DFT results

r2SCAN meta-GGA predicts that GeNb₆O₁₆ (space group C2/c) has a density of 5.20 g/cm³, an energy above competing phases of 9 meV/atom and a cohesive energy of 6.57 eV/atom.
r2SCAN meta-GGA predicts that NaCo4As12 (space group Im-3) has a volume of 17 Å³/atom.